Simulation summary

DFT-r2SCAN predicts that the (111) surface of TiFeIrIn (F-43m) (ending in Fe over In) has a work function of 3.74 eV.
DFT-r2SCAN predicts that the (101) surface of LaMnOSe₂ (C2/m) (outermost layer O, subsurface Se) has a work function of 5.49 eV.
DFT-r2SCAN predicts that the (110) surface of scandium silicide (Sc₁₁Si₁₀) (I4/mmm) (outermost layer a half layer of Si, subsurface 2 Si and ScSi₂) has a work function of 4.46 eV.
DFT-r2SCAN predicts that the (001) surface of lanthanum aluminum germanide (LaAlGe) (I4₁md) (outermost layer a half layer of La, subsurface Al) has a work function of 2.97 eV.
DFT-r2SCAN gives the (101) surface of L10 NiCu (outermost layer NiCu, subsurface NiCu) a work function of 4.93 eV.
DFT-r2SCAN gives the (110) surface of Ca-Au compound Ca₅Au₃ (I4/mcm) (outermost layer Au, subsurface 2 Ca) a work function of 3.06 eV.
DFT-r2SCAN predicts that the (110) surface of La-Fe-Co-In compound La₆FeCoIn₂ (I4mm) (outermost layer La₂In₂, subsurface La₄FeCo) has a work function of 2.86 eV.
DFT-r2SCAN predicts that the (101̄1) surface of lanthanum gallium tantalum oxide (La₃Ga₅TaO₁₄) (P321) (outermost layer a half layer of O, subsurface Ga) has a work function of 4.08 eV.